{"compound": "GaN", "system": "substitutional iron impurity at the gallium site complexed with beryllium in an interstitial position, charge +1, spin 2, about Cs symmetry, nucleus: Ga with 4 N at 1.92 to 1.96 Å, 2.98 Å from the atom with the most spin, mean of 2 alike", "method": "PBEsol on HSE06 geometries", "nuclear quadrupole coupling constant (NQCC) of gallium-69 [MHz]": 5.53, "Voronoi spin population of the atom [electrons]": 0.013}